Computed values

Crystal, Space group, Case, Theory, Cell volume per atom [Å^3/atom]
Mo2VReS8, Pmm2, -2.4% biaxial strain in the (010) plane, r²SCAN+D3(BJ), 16.6
As1 In3 P1 Sb1, Imm2, (001)-plane biaxial strain: +1.5%, TPSS, 30.7